First-principles data

At the MACE-MPA-0 (machine-learned potential) level, triclinic Be<sub>4</sub>ZnCd<sub>3</sub>Se<sub>8</sub> (P1, triclinic) shows a S-wave velocity of the polycrystalline material of 2.374 km/s and an elastic Debye temperature θ<sub>D</sub> of 280.2 K.
At the DFT-HSE06 level, NbNiSi2 (P4/nmm) shows a S-wave velocity of the polycrystalline material of 4.553 km/s and an elastic Debye temperature θ<sub>D</sub> of 628.2 K.
According to rVV10, orthorhombic ordered Zr<sub>3</sub>Se<sub>0.5</sub>S<sub>1.5</sub> (Amm2, orthorhombic) has a S-wave velocity of the polycrystalline material of 3.029 km/s and an elastic Debye temperature θ<sub>D</sub> of 364.4 K.
At the SevenNet-0 (machine-learned potential) level, Ba3SrAg4Se6 (Cm) shows a S-wave velocity of the polycrystalline material of 1.604 km/s and an elastic Debye temperature θ<sub>D</sub> of 175.1 K.